Computed values

[r2SCAN+rVV10] C₁₂H₁₈MoN₆O₃ in R-3: electron effective mass = 14.00 m₀
[r2SCAN+rVV10] Sn₈Ba₁₃Si₆As₂₂ in I-42m: electron effective mass = 0.85 m₀
[DFT-r2SCAN] barium tungstate in Cmcm: electron effective mass = 0.73 m₀
[DFT-r2SCAN] GaCu₂AsSe₄ in I-42m: electron effective mass = 0.52 m₀
[DFT-r2SCAN] NpMg₂Na₃O₆ in C2/m: electron effective mass = 10.00 m₀
[r2SCAN+rVV10] MgFr₂Te₂ in Ibam: electron effective mass = 0.23 m₀
[r2SCAN+rVV10] U₃PaTl₃S₈ in R-3m: electron effective mass = 0.55 m₀
[r2SCAN+rVV10] C₂₈H₂₂Cl₄N₂Pt in P-1: electron effective mass = 38.00 m₀
[r2SCAN+rVV10] UOI₃ in C2/m: electron effective mass = 31.00 m₀
[DFT-r2SCAN] melilite-type Be₂Er₂GeO₇: electron effective mass = 0.49 m₀
[r2SCAN+rVV10] C7H11N3O in P21/m: electron effective mass = 4.00 m₀
[r2SCAN+U] Ca2UMoO6 in R3: electron effective mass = 3.10 m₀
[r2SCAN+U] Fe₂ZnF₆ in P2₁/c: electron effective mass = 0.54 m₀
[r2SCAN+rVV10] Pd₃K₂Te₄ in Fmmm: electron effective mass = 0.43 m₀
[r2SCAN+rVV10] CrF6 in R-3: electron effective mass = 7.00 m₀
[r2SCAN+U] Ba₂Mn₃Se₆O₁₈ in P2₁/c: electron effective mass = 18.00 m₀